First-principles data

Within DFT-r2SCAN, an O atom (bonded to 2 In and 2 Zn; to 1 In and 3 Zn without the defect; 2.99 Å from the defect) at interstitial H (charge +1; as a hydroxyl; nearest metals Zn at 2.3 Å, Zn at 2.5 Å, In at 2.6 Å, In at 2.9 Å and Zn at 2.9 Å) in amorphous indium zinc oxide with an atomic In:Zn ratio of 1:3 (remark: not checked against measurements; a learned potential made the glass; includes a lasting rearrangement of the glass; without the cell's charged background, about 0.2 eV higher per unit of positive charge; with the core hole its sign may differ) is found to have an initial-state O 1s binding energy relative to the average for oxygen in the defect-free film of -0.32 eV and an O 1s binding energy shift without final-state effects, relative to the same atom in the absence of the defect of -0.13 eV.
An O atom (bonded to 4 Zn; 3.84 Å from the defect) at interstitial H (charge -1; as a hydroxyl; nearest metals Zn at 2.4 Å, Zn at 2.4 Å, Zn at 2.4 Å, Zn at 2.6 Å and Zn at 2.7 Å) in amorphous In-Zn oxide (In:Zn = 1:5) was studied in DFT-r2SCAN (remark: not checked against measurements; a learned potential made the glass; metals trap two of the electrons, and in HSE06 such forms are almost never as stable as charge +1; includes a lasting rearrangement of the glass; without the cell's charged background, about 0.2 eV higher per unit of positive charge; with the core hole its sign may differ), where its initial-state O 1s binding energy relative to the average for oxygen in the defect-free film equals 0.19 eV and its O 1s binding energy shift without final-state effects, relative to the same atom in the absence of the defect equals -0.48 eV.
Within DFT-r2SCAN, an O atom (bonded to 2 Ga and 1 Zn; 3.07 Å from the defect) at an O vacancy holding one H (charge +1; as H on metal; the missing O was bonded to 2 In and 2 Zn; nearest metals Zn at 2.0 Å, In at 2.3 Å, In at 2.3 Å, Zn at 3.0 Å and Zn at 3.1 Å) in amorphous 2:1:3 indium-gallium-zinc oxide (remark: not checked against measurements; a learned potential made the glass; without the cell's charged background, about 0.2 eV higher per unit of positive charge; with the core hole its sign may differ) is found to have an initial-state O 1s binding energy relative to the average for oxygen in the defect-free film of 0.36 eV and an O 1s binding energy shift without final-state effects, relative to the same atom in the absence of the defect of 0.18 eV.
An O atom (bonded to 2 In and 1 Zn; 3.69 Å from the defect) at interstitial H (charge -1; as a hydroxyl; nearest metals In at 2.5 Å, In at 2.7 Å, In at 2.8 Å, In at 3.2 Å and In at 3.3 Å) in amorphous In-Ga-Zn oxide (In:Ga:Zn = 4:1:1) was studied in DFT-r2SCAN (remark: not checked against measurements; a learned potential made the glass; metals trap two of the electrons, and in HSE06 such forms are almost never as stable as charge +1; includes a lasting rearrangement of the glass; without the cell's charged background, about 0.2 eV higher per unit of positive charge; with the core hole its sign may differ), where its initial-state O 1s binding energy relative to the average for oxygen in the defect-free film equals -0.53 eV and its O 1s binding energy shift without final-state effects, relative to the same atom in the absence of the defect equals 0.07 eV.
Within DFT-r2SCAN, an O atom (bonded to 4 In; to 3 In without the defect; 2.80 Å from the defect) at an O vacancy with one H 2.3 Å away (charge -1; as H on metal; the missing O was bonded to 3 In; the metals nearest to the vacant site are In at 1.5 Å, In at 1.9 Å, In at 2.3 Å, In at 3.1 Å and In at 3.5 Å) in amorphous 10:1:1 indium-gallium-zinc oxide (remark: not checked against measurements; a learned potential made the glass; it may ionize in a larger cell; metals trap two of the electrons, and in HSE06 such forms are almost never as stable as charge +1; without the cell's charged background, about 0.2 eV higher per unit of positive charge; with the core hole its sign may differ) is found to have an initial-state O 1s binding energy relative to the average for oxygen in the defect-free film of 0.05 eV and an O 1s binding energy shift without final-state effects, relative to the same atom in the absence of the defect of 0.05 eV.
Within DFT-r2SCAN, an O atom (bonded to 4 Zn; 2.88 Å from the defect) at an O vacancy holding one H (charge -1; as H on metal; the missing O was bonded to 2 Ga and 2 Zn; nearest metals Ga at 1.1 Å, Ga at 1.7 Å, Zn at 2.3 Å, Zn at 2.4 Å and Zn at 3.5 Å) in amorphous gallium zinc oxide with an atomic Ga:Zn ratio of 1:1 (remark: not checked against measurements; a learned potential made the glass; metals trap two of the electrons; without the cell's charged background, about 0.2 eV higher per unit of positive charge; with the core hole its sign may differ) is found to have an initial-state O 1s binding energy relative to the average for oxygen in the defect-free film of -0.12 eV and an O 1s binding energy shift without final-state effects, relative to the same atom in the absence of the defect of 0.27 eV.
An O atom (bonded to 1 In and 3 Zn; 3.14 Å from the defect) at an O vacancy holding one H (charge -1; as H on metal; the missing O was bonded to 3 Zn; nearest metals Zn at 1.7 Å, Zn at 1.7 Å, Zn at 2.8 Å, Zn at 3.1 Å and In at 3.1 Å) in amorphous indium zinc oxide with an atomic In:Zn ratio of 1:2 was studied in DFT-r2SCAN (remark: not checked against measurements; a learned potential made the glass; it may ionize in a larger cell; metals trap two of the electrons, and in HSE06 such forms are almost never as stable as charge +1; includes a lasting rearrangement of the glass; without the cell's charged background, about 0.2 eV higher per unit of positive charge; with the core hole its sign may differ), where its initial-state O 1s binding energy relative to the average for oxygen in the defect-free film equals 0.06 eV and its O 1s binding energy shift without final-state effects, relative to the same atom in the absence of the defect equals -0.13 eV.
An O atom (bonded to 2 In and 2 Zn; 2.96 Å from the defect) at an O vacancy holding one H (charge +1; as H on metal; the missing O was bonded to 2 In and 2 Zn; nearest metals Zn at 1.9 Å, In at 2.1 Å, In at 2.2 Å, Zn at 2.3 Å and Zn at 3.0 Å) in amorphous indium zinc oxide with an atomic In:Zn ratio of 1:1 was studied in DFT-r2SCAN (remark: not checked against measurements; a learned potential made the glass; without the cell's charged background, about 0.2 eV higher per unit of positive charge; with the core hole its sign may differ), where its initial-state O 1s binding energy relative to the average for oxygen in the defect-free film equals -0.20 eV and its O 1s binding energy shift without final-state effects, relative to the same atom in the absence of the defect equals 0.09 eV.